{"compound": "HCl/a-Al₂O₃ (coverage 14.4 nm⁻², clean starting surface)", "system": "1.11 nm² cell", "method": "r2SCAN+rVV10", "remark": "a rebuilt layer, which a real surface needn't reach; one patch of a glass that a learned potential made", "mean Bader charge before the modification, lifted surface Al bonded to 3 Cl of the added atoms [e]": 2.58, "mean Bader charge on the modified surface, lifted Al bonded to 3 added Cl [e]": 2.50, "d_avg of uncleaved aluminum–oxygen back bonds before the surface is modified (surface Al subsequently raised and coordinated by 3 added Cl) [Å]": 1.761, "average post-modification Al–O bond distance over the unbroken backbonds of lifted surface Al coordinated to 3 added Cl [Å]": 1.816}
{"compound": "AlN(10-10), with one F on each top Al and one H on each top N, after adsorbing 2.2 HF per nm²", "system": "0.93 nm² cell", "method": "r2SCAN+rVV10", "remark": "a rebuilt layer, which a real surface needn't reach", "mean Bader charge before the modification, lifted surface N bonded to 1 H of the added atoms [e]": -2.09, "mean Bader charge on the modified surface, lifted N bonded to 1 added H [e]": -1.24}
{"compound": "fully dehydroxylated, siloxane-bridged α-quartz SiO₂(0001) following uptake of 4.9 HCl/nm² on the clean surface", "system": "1.44 nm² cell", "method": "r2SCAN+rVV10", "remark": "a rebuilt layer, which a real surface needn't reach", "mean QTAIM (Bader) atomic charge in the starting surface, surface O subsequently bonded to 1 added H [e]": -1.67, "mean net atomic charge (Bader) after modification, surface O with 1 added H neighbours [e]": -1.47, "mean O–Si back-bond length before modification, for back bonds that stay intact, surface O bonded to 1 of the added H [Å]": 1.609, "mean d(O–Si) of intact back bonds, post-modification, surface O with 1 added H [Å]": 1.604}
{"compound": "H-adsorbed RuAl(110) (θ = 1.0 H/nm², initially adsorbate-free surface)", "system": "1.00 nm² cell", "method": "r2SCAN+rVV10", "remark": "r2SCAN+rVV10's magnetism here may be an artefact", "mean QTAIM (Bader) atomic charge in the starting surface, surface Ru subsequently bonded to 1 added H [e]": -1.83, "mean net atomic charge (Bader) after modification, surface Ru with 1 added H neighbours [e]": -1.64, "mean Ru–Al back-bond length before modification, for back bonds that stay intact, surface Ru bonded to 1 of the added H [Å]": 2.577, "mean d(Ru–Al) of intact back bonds, post-modification, surface Ru with 1 added H [Å]": 2.596}
{"compound": "F-substituted β-Ga₂O₃(010) (rearranged, initially clean, 2.9 O replaced per nm², 2 F per replaced O)", "system": "1.37 nm² cell", "method": "r2SCAN+rVV10", "remark": "a rebuilt layer, which a real surface needn't reach", "mean QTAIM (Bader) atomic charge in the starting surface, surface Ga subsequently bonded to 2 added F [e]": 1.93, "mean net atomic charge (Bader) after modification, surface Ga with 2 added F neighbours [e]": 2.08, "mean Ga–O back-bond length before modification, for back bonds that stay intact, surface Ga bonded to 2 of the added F [Å]": 1.881, "mean d(Ga–O) of intact back bonds, post-modification, surface Ga with 2 added F [Å]": 1.947}
{"compound": "initially bare Ir(111), after adsorbing 15.7 S per nm²", "system": "0.76 nm² cell", "method": "r2SCAN+rVV10", "remark": "a rebuilt layer, which a real surface needn't reach", "mean Bader charge before the modification, lifted surface Ir bonded to 4 S of the added atoms [e]": -0.07, "mean Bader charge on the modified surface, lifted Ir bonded to 4 added S [e]": 0.39, "bond length d_avg before modification (unbroken backbonds to Ir neighbors, lifted surface Ir coordinated to 4 added S) [Å]": 2.710, "Ir–Ir distance following modification, averaged over the intact back bonds of a lifted surface Ir carrying 4 added S [Å]": 2.763}
{"compound": "hydroxylated rutile SnO2(110), with 4.7 terminal OH and 4.7 bridging OH per nm², after replacing 0.8 OH per nm² by Cl", "system": "1.29 nm² cell", "method": "r2SCAN+rVV10", "remark": "sensitive to the slab's thickness", "mean QTAIM (Bader) atomic charge in the starting surface, surface Sn subsequently bonded to 1 added Cl [e]": 2.60, "mean net atomic charge (Bader) after modification, surface Sn with 1 added Cl neighbours [e]": 2.54, "mean Sn–O back-bond length before modification, for back bonds that stay intact, surface Sn bonded to 1 of the added Cl [Å]": 2.078, "mean d(Sn–O) of intact back bonds, post-modification, surface Sn with 1 added Cl [Å]": 2.071}
{"compound": "hydroxylated monoclinic HfO₂(001) with a bridging OH coverage of 7.6 per nm², in which 5.7 OH per nm² have been replaced by Cl", "system": "1.05 nm² cell", "method": "r2SCAN+rVV10", "mean QTAIM (Bader) atomic charge in the starting surface, surface Hf subsequently bonded to 1 added Cl [e]": 2.71, "mean net atomic charge (Bader) after modification, surface Hf with 1 added Cl neighbours [e]": 2.67, "mean Hf–O back-bond length before modification, for back bonds that stay intact, surface Hf bonded to 1 of the added Cl [Å]": 2.142, "mean d(Hf–O) of intact back bonds, post-modification, surface Hf with 1 added Cl [Å]": 2.106}
{"compound": "structurally rearranged OH-functionalized amorphous InGaZnO₄ surface following OH-to-F ligand exchange at 3.4 nm⁻²", "system": "1.16 nm² cell", "method": "r2SCAN+rVV10", "remark": "one patch of a glass that a learned potential made", "mean QTAIM (Bader) atomic charge in the starting surface, surface Ga subsequently bonded to 1 added F [e]": 1.96, "mean net atomic charge (Bader) after modification, surface Ga with 1 added F neighbours [e]": 1.99, "mean Ga–O back-bond length before modification, for back bonds that stay intact, surface Ga bonded to 1 of the added F [Å]": 1.843, "mean d(Ga–O) of intact back bonds, post-modification, surface Ga with 1 added F [Å]": 1.838}
{"compound": "H adsorbed on clean Al(100), coverage 25.1 nm⁻²", "system": "1.27 nm² cell", "method": "r2SCAN+rVV10", "remark": "a rebuilt layer, which a real surface needn't reach", "mean Bader charge before the modification, lifted surface Al bonded to 5 H of the added atoms [e]": 0.00, "mean Bader charge on the modified surface, lifted Al bonded to 5 added H [e]": 2.32, "bond length d_avg before modification (unbroken backbonds to Al neighbors, lifted surface Al coordinated to 5 added H) [Å]": 2.820, "Al–Al distance following modification, averaged over the intact back bonds of a lifted surface Al carrying 5 added H [Å]": 3.087}
{"compound": "HBr/In₂O₃(111) (bixbyite phase, coverage 0.6 nm⁻², clean starting surface)", "system": "1.78 nm² cell", "method": "r2SCAN+rVV10", "mean QTAIM (Bader) atomic charge in the starting surface, surface In subsequently bonded to 1 added Br [e]": 1.90, "mean net atomic charge (Bader) after modification, surface In with 1 added Br neighbours [e]": 1.91, "mean In–O back-bond length before modification, for back bonds that stay intact, surface In bonded to 1 of the added Br [Å]": 2.152, "mean d(In–O) of intact back bonds, post-modification, surface In with 1 added Br [Å]": 2.183}
{"compound": "originally adsorbate-free NiSi(010) (space group setting Pnma, shortest cell edge b) after an uptake of 7.1 F atoms/nm²", "system": "1.13 nm² cell", "method": "r2SCAN+rVV10", "remark": "a rebuilt layer, which a real surface needn't reach; the starting surface has a lower form", "mean QTAIM (Bader) atomic charge in the starting surface, surface Si subsequently bonded to 1 added F [e]": 0.29, "mean net atomic charge (Bader) after modification, surface Si with 1 added F neighbours [e]": 1.27, "⟨d⟩ before modification (intact back bonds to Ni and Si, surface Si receiving 1 added F) [Å]": 2.365, "mean back-bond length after the modification step for surface silicon bearing 1 added F (intact bonds to nickel and silicon only) [Å]": 2.328}
{"compound": "initially bare cubic TaN(100), after replacing 1.3 N per nm² by O", "system": "0.77 nm² cell", "method": "r2SCAN+rVV10", "remark": "a rebuilt layer, which a real surface needn't reach; r2SCAN+rVV10's magnetism here may be an artefact; the starting surface has a lower form", "mean QTAIM (Bader) atomic charge in the starting surface, surface Ta subsequently bonded to 1 added O [e]": 1.90, "mean net atomic charge (Bader) after modification, surface Ta with 1 added O neighbours [e]": 2.52, "mean Ta–N back-bond length before modification, for back bonds that stay intact, surface Ta bonded to 1 of the added O [Å]": 2.220, "mean d(Ta–N) of intact back bonds, post-modification, surface Ta with 1 added O [Å]": 2.208}
{"compound": "initially bare β-Si3N4(10-10), after adsorbing 13.6 Cl per nm²", "system": "1.32 nm² cell", "method": "r2SCAN+rVV10", "remark": "a rebuilt layer, which a real surface needn't reach", "mean Bader charge before the modification, lifted surface N bonded to 1 Cl of the added atoms [e]": -2.34, "mean Bader charge on the modified surface, lifted N bonded to 1 added Cl [e]": -1.63, "d_avg of uncleaved nitrogen–silicon back bonds before the surface is modified (surface N subsequently raised and coordinated by 1 added Cl) [Å]": 1.625, "average post-modification N–Si bond distance over the unbroken backbonds of lifted surface N coordinated to 1 added Cl [Å]": 1.756}
{"compound": "Si(111):H, one H on each top Si atom, after substituting Br for 7.8 H per nm²", "system": "1.15 nm² cell", "method": "r2SCAN+rVV10", "mean QTAIM (Bader) atomic charge in the starting surface, surface Si subsequently bonded to 1 added Br [e]": 0.67, "mean net atomic charge (Bader) after modification, surface Si with 1 added Br neighbours [e]": 0.61, "avg. Si-Si back bond length, surface before modification, intact bonds, surface Si with 1 added Br [Å]": 2.346, "average backbond length to Si after the modification for surface Si bound to 1 of the added Br (intact backbonds only) [Å]": 2.348}
{"compound": "S-adsorbed NiAl(110) (θ = 8.7 S/nm², initially adsorbate-free surface)", "system": "0.92 nm² cell", "method": "r2SCAN+rVV10", "remark": "a rebuilt layer, which a real surface needn't reach", "mean QTAIM (Bader) atomic charge in the starting surface, surface Ni subsequently bonded to 2 added S [e]": -1.81, "mean net atomic charge (Bader) after modification, surface Ni with 2 added S neighbours [e]": -0.89, "mean Ni–Al back-bond length before modification, for back bonds that stay intact, surface Ni bonded to 2 of the added S [Å]": 2.443, "mean d(Ni–Al) of intact back bonds, post-modification, surface Ni with 2 added S [Å]": 2.511}